Computed values

amorphous InGaO_x (In/Ga = 1/2), In atom (bonded to 5 O; to 6 O without the defect; 2.49 Å from the defect) at an O vacancy (charge +2; the missing O was bonded to 2 In and 1 Ga; nearest metals Ga at 2.0 Å, In at 2.1 Å, In at 2.5 Å, In at 3.0 Å and In at 3.2 Å) / HSE06 on r2SCAN geometries (remark: such values missed their lab check, which had only other elements; a learned potential made the glass) / ¹¹⁵In quadrupolar coupling constant C_Q 366 MHz
an O vacancy in amorphous In-La oxide (In:La = 5:1), mean over sites / HSE06 + transition-state theory with r2SCAN prefactors (remark: a learned potential made the glass; not checked against measurements) / lg(k/s⁻¹) of lowest-barrier vacancy hopping at 400 °C in charge state +2 9.9